Calculated properties

orthorhombic Ca3In2O6 [Pmc21] by G0W0 with spin-orbit coupling → theoretical energy gap 4.37 eV
Cu7Be [P4/mmm], (102) surface by r2SCAN meta-GGA → surface energy per unit area 1.83 J m-2
tetragonal AlCu2InTe4 [I-4] by HSEsol → theoretical minimum direct band gap 1.58 eV, ρ 5.76 g/cm³, energy above the lowest-energy combination of other phases 2 meV/atom
hexagonal Sb3Y5 [P63/mcm], (11-22)-oriented surface by DFT (PBEsol) → surface energy per unit area 1.07 J m-2
La3V2N6 [I4/mmm] by r2SCAN meta-GGA → net magnetization 0.00 μB/atom
La5Bi4Se [Immm], (103) surface by r2SCAN+rVV10 → work function φ 3.35 eV
rhombohedral Mg8O9 [R-3m] by r2SCAN meta-GGA → ΔE_f -2.66 eV/atom
Ti5Al11 [I-4m2] by r2SCAN meta-GGA → net magnetization 0.00 μB/atom
Co2GeO4 [Fd-3m], (110) surface by r2SCAN meta-GGA → surface energy per unit area 1.33 J m-2
LaCuOTe [P4/nmm], (103) surface by r2SCAN meta-GGA → surface energy per unit area 0.65 J m-2
orthorhombic AgK2S4V [Fddd] by r2SCAN+rVV10 → theoretical minimum direct band gap 1.61 eV
tetragonal BiNaRb2Se4 [I-42m] by r2SCAN+rVV10 → modulus of rigidity 9 GPa, Young modulus 23 GPa
orthorhombic Ga2O3 [Pbcn] by HSE06 hybrid DFT → theoretical energy gap 4.30 eV [experiment: Ga2O3 (β, C2/m): band gap 4.6 eV]
HoIn7Sb24S48 [Cm] by HSE06+D3 (remark: 4f moments left out) → net magnetization 0.00 μB/atom
orthorhombic O4SbTa [Pnna], (010)-oriented surface by r2SCAN meta-GGA (remark: may be polar) → surface energy per unit area 1.38 J m-2
orthorhombic GeRuTi [Ima2] by DFT (PBEsol) → net magnetization 0.00 μB/atom
δ-O3SiSr, (001)-oriented surface by the study of adsorption in HSE06+D4 (starting from r2SCAN's structures) → HSE06-D4 adsorption energy of OH 2.17 eV
tetragonal Cu2MgSiTe4 [I-4], (102)-oriented surface by HSE06, as a correction to r2SCAN+rVV10 → ionization energy I from DFT-HSE06 5.56 eV, EA (HSE06, most stable surface) 4.19 eV
Zr4CN3 [R-3m], (01-18) surface by r2SCAN meta-GGA → r2SCAN molecular adsorption energy of H2O -0.74 eV
hexagonal Cu3Pt2Sm [P6/mmm] by r2SCAN meta-GGA → volume per atom 16.2 Å³/atom
triclinic As7In32P24Ru [P1] by HSEsol (remark: the magnetic order is undecided) → largest atom-resolved magnetic moment 0.94 Bohr magnetons, μ_0M 0.01 T
trigonal Cd2Cl6Sr [P-31m] by an optimally tuned hybrid (PBE-based, with a spin-orbit correction) → theoretical E_g^dir − E_g (optimally tuned hybrid) 0.22 eV
Ba2NbF8 [Cm] by HSE06 hybrid DFT → theoretical minimum direct band gap 2.31 eV, bandgap calculated with spin–orbit coupling (SOC) 2.29 eV
tetragonal CaIr2Zr2 [P4/mbm] by r2SCAN meta-GGA → ΔE_f -0.66 eV/atom